With detailed balance with unit sticking on r²SCAN+rVV10//rev-vdW-DF2, we obtain for TiF₃(ads) on TiN(100) with N/Ti termination (remark: the same calculation in rev-vdW-DF2 missed its lab check on binding energies) a log10 of the desorption rate constant in s⁻¹ (200 °C) of -12.4, a log10 of the desorption rate constant in s⁻¹ (300 °C) of -7.1 and a log10 of the desorption rate constant in s⁻¹ (400 °C) of -3.4.
With detailed balance with unit sticking on rev-vdW-DF2, we obtain for c-CH₂CH₂CH₂CH₂CH₂/Mo(321) (remark: this method missed its lab check on binding energies) a log10 of the desorption rate constant in s⁻¹ (200 °C) of 10.2, a log10 of the desorption rate constant in s⁻¹ (300 °C) of 11.3 and a log10 of the desorption rate constant in s⁻¹ (400 °C) of 12.1.
With detailed balance with unit sticking on r²SCAN+rVV10//rev-vdW-DF2, we obtain for Ir(EtCp)(chd) adsorbed on Ir(211) (chd: 1,3-cyclohexadiene) (remark: the same calculation in rev-vdW-DF2 missed its lab check on binding energies) a log10 of the desorption rate constant in s⁻¹ (200 °C) of -41.5, a log10 of the desorption rate constant in s⁻¹ (300 °C) of -30.9 and a log10 of the desorption rate constant in s⁻¹ (400 °C) of -23.4.
With detailed balance with unit sticking on rev-vdW-DF2, we obtain for SiH3N(CH3)2 adsorbed on Si-terminated C54-TiSi2(111) (remark: this method missed its lab check on binding energies; some starts fell apart, so it may be short-lived) a log10 of the desorption rate constant in s⁻¹ (200 °C) of 7.6, a log10 of the desorption rate constant in s⁻¹ (300 °C) of 9.4 and a log10 of the desorption rate constant in s⁻¹ (400 °C) of 10.7.
With detailed balance with unit sticking on RPBE//rev-vdW-DF2, we obtain for Ru(10-11) with adsorbed CH₃NCO (remark: the same calculation in rev-vdW-DF2 missed its lab check on binding energies) a log10 of the desorption rate constant in s⁻¹ (200 °C) of 7.3, a log10 of the desorption rate constant in s⁻¹ (300 °C) of 9.1 and a log10 of the desorption rate constant in s⁻¹ (400 °C) of 10.4.
Calculations on W(110) with adsorbed HCN with detailed balance with unit sticking on optB88-vdW//rev-vdW-DF2 (remark: the same calculation in rev-vdW-DF2 missed its lab check on binding energies) yield a log10 of the desorption rate constant in s⁻¹ (200 °C) of -19.0, a log10 of the desorption rate constant in s⁻¹ (300 °C) of -12.7 and a log10 of the desorption rate constant in s⁻¹ (400 °C) of -8.3.
With detailed balance with unit sticking on rev-vdW-DF2, we obtain for AlH(CH₃)₂(ads) on IrAl(110) with Al/Ir termination (remark: this method missed its lab check on binding energies; a bond is so stretched that an adsorbate may be little more than its pieces) a log10 of the desorption rate constant in s⁻¹ (200 °C) of -12.7, a log10 of the desorption rate constant in s⁻¹ (300 °C) of -7.6 and a log10 of the desorption rate constant in s⁻¹ (400 °C) of -4.0.
Calculations on CH3CCH adsorbed on Si-terminated NiSi2(111) with detailed balance with unit sticking on RPBE//rev-vdW-DF2 (remark: the same calculation in rev-vdW-DF2 missed its lab check on binding energies) yield a log10 of the desorption rate constant in s⁻¹ (200 °C) of 8.3, a log10 of the desorption rate constant in s⁻¹ (300 °C) of 9.9 and a log10 of the desorption rate constant in s⁻¹ (400 °C) of 11.0.
With detailed balance with unit sticking on RPBE//rev-vdW-DF2, we obtain for MoF6 adsorbed on Si-terminated Mo3Si(110) (remark: the same calculation in rev-vdW-DF2 missed its lab check on binding energies) a log10 of the desorption rate constant in s⁻¹ (200 °C) of 2.5, a log10 of the desorption rate constant in s⁻¹ (300 °C) of 4.7 and a log10 of the desorption rate constant in s⁻¹ (400 °C) of 6.2.
Calculations on surface-bound Al(N(CH₃)₂)(CH₃)₂ on the (110) facet of gamma-phase TiAl terminated by aluminum atoms with detailed balance with unit sticking on rev-vdW-DF2 (remark: this method missed its lab check on binding energies; some starts fell apart, so it may be short-lived) yield a log10 of the desorption rate constant in s⁻¹ (200 °C) of 1.7, a log10 of the desorption rate constant in s⁻¹ (300 °C) of 4.7 and a log10 of the desorption rate constant in s⁻¹ (400 °C) of 6.9.
Calculations on AlH(CH3)2 adsorbed on Al-terminated Al3Ta(110) with detailed balance with unit sticking on rev-vdW-DF2 (remark: this method missed its lab check on binding energies) yield a log10 of the desorption rate constant in s⁻¹ (200 °C) of 1.0, a log10 of the desorption rate constant in s⁻¹ (300 °C) of 4.0 and a log10 of the desorption rate constant in s⁻¹ (400 °C) of 6.0.
With detailed balance with unit sticking on r²SCAN+rVV10//rev-vdW-DF2, we obtain for PF₃ on Si-terminated RhSi(011) (MnP prototype, axes b < a < c) (remark: the same calculation in rev-vdW-DF2 missed its lab check on binding energies) a log10 of the desorption rate constant in s⁻¹ (200 °C) of 1.9, a log10 of the desorption rate constant in s⁻¹ (300 °C) of 4.4 and a log10 of the desorption rate constant in s⁻¹ (400 °C) of 6.1.
Calculations on F(ads) on Co(0001) with detailed balance with unit sticking on optB88-vdW//rev-vdW-DF2 (remark: the same calculation in rev-vdW-DF2 missed its lab check on binding energies) yield a log10 of the desorption rate constant in s⁻¹ (200 °C) of -31.7, a log10 of the desorption rate constant in s⁻¹ (300 °C) of -23.6 and a log10 of the desorption rate constant in s⁻¹ (400 °C) of -17.9.
Calculations on AlF(ads) on RhAl(110) with Al/Rh termination with detailed balance with unit sticking on r²SCAN+rVV10//rev-vdW-DF2 (remark: the same calculation in rev-vdW-DF2 missed its lab check on binding energies) yield a log10 of the desorption rate constant in s⁻¹ (200 °C) of -19.9, a log10 of the desorption rate constant in s⁻¹ (300 °C) of -13.8 and a log10 of the desorption rate constant in s⁻¹ (400 °C) of -9.4.
Calculations on cyclo[C(CH2CH3)(SiH3)CHCHCHCH] adsorbed on Ru/Si-terminated CsCl-type RuSi(110) with detailed balance with unit sticking on optB88-vdW//rev-vdW-DF2 (remark: the same calculation in rev-vdW-DF2 missed its lab check on binding energies) yield a log10 of the desorption rate constant in s⁻¹ (200 °C) of -3.1, a log10 of the desorption rate constant in s⁻¹ (300 °C) of 0.9 and a log10 of the desorption rate constant in s⁻¹ (400 °C) of 3.7.
With detailed balance with unit sticking on rev-vdW-DF2, we obtain for SiI₃OC(CH₃)(CHC(CH₃)(O)) on an IrSi(011) surface with an outermost Si layer (Miller indices for b < a < c) (remark: this method missed its lab check on binding energies; a lower, chelated state may have been missed) a log10 of the desorption rate constant in s⁻¹ (200 °C) of -6.6, a log10 of the desorption rate constant in s⁻¹ (300 °C) of -2.0 and a log10 of the desorption rate constant in s⁻¹ (400 °C) of 1.2.
With detailed balance with unit sticking on RPBE//rev-vdW-DF2, we obtain for AlH₂I(ads) on CoAl(110) with Al/Co termination (remark: the same calculation in rev-vdW-DF2 missed its lab check on binding energies; some starts fell apart, so it may be short-lived) a log10 of the desorption rate constant in s⁻¹ (200 °C) of -14.9, a log10 of the desorption rate constant in s⁻¹ (300 °C) of -9.5 and a log10 of the desorption rate constant in s⁻¹ (400 °C) of -5.7.
Calculations on CH3N(CH3)CH2CHNCH3 adsorbed on Si-terminated CoSi2(111) with detailed balance with unit sticking on optB88-vdW//rev-vdW-DF2 (remark: the same calculation in rev-vdW-DF2 missed its lab check on binding energies) yield a log10 of the desorption rate constant in s⁻¹ (200 °C) of -0.8, a log10 of the desorption rate constant in s⁻¹ (300 °C) of 2.8 and a log10 of the desorption rate constant in s⁻¹ (400 °C) of 5.3.
Calculations on Al(CH3CH(CH2)CH3)2Cp adsorbed on Al-terminated Al3Ti(110) with detailed balance with unit sticking on r²SCAN+rVV10//rev-vdW-DF2 (remark: the same calculation in rev-vdW-DF2 missed its lab check on binding energies) yield a log10 of the desorption rate constant in s⁻¹ (200 °C) of 10.2, a log10 of the desorption rate constant in s⁻¹ (300 °C) of 11.6 and a log10 of the desorption rate constant in s⁻¹ (400 °C) of 12.5.
With detailed balance with unit sticking on r²SCAN+rVV10//rev-vdW-DF2, we obtain for SiI3N(CH3)2 adsorbed on Si-terminated ZrSi2(021) (axes c < a < b) (remark: the same calculation in rev-vdW-DF2 missed its lab check on binding energies; some starts fell apart, so it may be short-lived) a log10 of the desorption rate constant in s⁻¹ (200 °C) of 8.4, a log10 of the desorption rate constant in s⁻¹ (300 °C) of 10.1 and a log10 of the desorption rate constant in s⁻¹ (400 °C) of 11.2.
With detailed balance with unit sticking on optB88-vdW//rev-vdW-DF2, we obtain for Mo((CH3)3CN)2(N(CH3)2)2 adsorbed on Si-terminated hexagonal MoSi2(10-11) (remark: the same calculation in rev-vdW-DF2 missed its lab check on binding energies; some starts fell apart, so it may be short-lived) a log10 of the desorption rate constant in s⁻¹ (200 °C) of -0.1, a log10 of the desorption rate constant in s⁻¹ (300 °C) of 4.1 and a log10 of the desorption rate constant in s⁻¹ (400 °C) of 7.0.
With detailed balance with unit sticking on RPBE//rev-vdW-DF2, we obtain for CH₂CCHC(CH₂)OH adsorbate on PtSi(011) with Si termination, indexed with axes b < a < c (remark: the same calculation in rev-vdW-DF2 missed its lab check on binding energies) a log10 of the desorption rate constant in s⁻¹ (200 °C) of -1.6, a log10 of the desorption rate constant in s⁻¹ (300 °C) of 1.9 and a log10 of the desorption rate constant in s⁻¹ (400 °C) of 4.3.
With detailed balance with unit sticking on r²SCAN+rVV10//rev-vdW-DF2, we obtain for SiBr₂ on Si-terminated tetragonal WSi₂(112) (remark: the same calculation in rev-vdW-DF2 missed its lab check on binding energies) a log10 of the desorption rate constant in s⁻¹ (200 °C) of -10.3, a log10 of the desorption rate constant in s⁻¹ (300 °C) of -5.6 and a log10 of the desorption rate constant in s⁻¹ (400 °C) of -2.2.
With detailed balance with unit sticking on optB88-vdW//rev-vdW-DF2, we obtain for CH₃CH₂CH₃(ads) on NiSi(111) with Ni/Si termination (remark: the same calculation in rev-vdW-DF2 missed its lab check on binding energies) a log10 of the desorption rate constant in s⁻¹ (200 °C) of 11.0, a log10 of the desorption rate constant in s⁻¹ (300 °C) of 11.6 and a log10 of the desorption rate constant in s⁻¹ (400 °C) of 12.0.
Calculations on the adsorbed CH₃CH₂CH₃ species on the N-terminated (10-11) facet of ε-phase TaN with detailed balance with unit sticking on optB88-vdW//rev-vdW-DF2 (remark: the same calculation in rev-vdW-DF2 missed its lab check on binding energies) yield a log10 of the desorption rate constant in s⁻¹ (200 °C) of 8.5, a log10 of the desorption rate constant in s⁻¹ (300 °C) of 9.7 and a log10 of the desorption rate constant in s⁻¹ (400 °C) of 10.5.
Calculations on cod adsorbed on Cu(111) (cod: 1,5-cyclooctadiene) with detailed balance with unit sticking on optB88-vdW//rev-vdW-DF2 (remark: the same calculation in rev-vdW-DF2 missed its lab check on binding energies) yield a log10 of the desorption rate constant in s⁻¹ (200 °C) of 7.8, a log10 of the desorption rate constant in s⁻¹ (300 °C) of 9.2 and a log10 of the desorption rate constant in s⁻¹ (400 °C) of 10.2.
With detailed balance with unit sticking on r²SCAN+rVV10//rev-vdW-DF2, we obtain for CH₄(ads) on Al-terminated CuAl₂(001), θ phase (remark: the same calculation in rev-vdW-DF2 missed its lab check on binding energies) a log10 of the desorption rate constant in s⁻¹ (200 °C) of 11.3, a log10 of the desorption rate constant in s⁻¹ (300 °C) of 11.4 and a log10 of the desorption rate constant in s⁻¹ (400 °C) of 11.4.
With detailed balance with unit sticking on optB88-vdW//rev-vdW-DF2, we obtain for CH₃CH(CH₃)CH₃(ads) on Al₃Sc(111) with Al/Sc termination (remark: the same calculation in rev-vdW-DF2 missed its lab check on binding energies) a log10 of the desorption rate constant in s⁻¹ (200 °C) of 10.1, a log10 of the desorption rate constant in s⁻¹ (300 °C) of 10.9 and a log10 of the desorption rate constant in s⁻¹ (400 °C) of 11.5.
Calculations on AlH₂(CH₃)(ads) on NiAl(110) with Al/Ni termination with detailed balance with unit sticking on RPBE//rev-vdW-DF2 (remark: the same calculation in rev-vdW-DF2 missed its lab check on binding energies) yield a log10 of the desorption rate constant in s⁻¹ (200 °C) of 1.2, a log10 of the desorption rate constant in s⁻¹ (300 °C) of 4.0 and a log10 of the desorption rate constant in s⁻¹ (400 °C) of 5.9.
With detailed balance with unit sticking on RPBE//rev-vdW-DF2, we obtain for HCN adsorbed on Si-terminated NbSi2(10-12) (remark: the same calculation in rev-vdW-DF2 missed its lab check on binding energies) a log10 of the desorption rate constant in s⁻¹ (200 °C) of 3.6, a log10 of the desorption rate constant in s⁻¹ (300 °C) of 6.0 and a log10 of the desorption rate constant in s⁻¹ (400 °C) of 7.7.
With detailed balance with unit sticking on optB88-vdW//rev-vdW-DF2, we obtain for CH3CH2CH2CH3 adsorbed on Pt(111) (remark: the same calculation in rev-vdW-DF2 missed its lab check on binding energies) a log10 of the desorption rate constant in s⁻¹ (200 °C) of 8.8, a log10 of the desorption rate constant in s⁻¹ (300 °C) of 10.0 and a log10 of the desorption rate constant in s⁻¹ (400 °C) of 10.8.
Calculations on PH₃ adsorbed on δ-Ni₂Si(100) (b < a < c setting) with Ni termination with detailed balance with unit sticking on r²SCAN+rVV10//rev-vdW-DF2 (remark: the same calculation in rev-vdW-DF2 missed its lab check on binding energies) yield a log10 of the desorption rate constant in s⁻¹ (200 °C) of -1.9, a log10 of the desorption rate constant in s⁻¹ (300 °C) of 1.1 and a log10 of the desorption rate constant in s⁻¹ (400 °C) of 3.1.